{"formula": "hexagonal lanthanum(III) oxide", "sg": "P3̄m1", "case": "(Vac(O) + Vac(O)) complex, charge -2, spin 1, on the O site with 6 La at a mean 2.73 Å and the O site with 4 La at a mean 2.39 Å, about Cs symmetry, nucleus: La with 6 O at 2.34 to 2.73 Å, 6.73 Å from the atom with the most spin, mean of 2 alike", "xc": "PBEsol on HSE06 geometries", "remark": "hardly checked against measurements for such a metal; the orbital term is left out, and may be large; the isotropic part lacks core polarization", "isotropic HFCC for lanthanum-139 [MHz]": 8.14, "anisotropic HF constant b of ¹³⁹La (defined by A∥ = a + 2b) [MHz]": 0.43}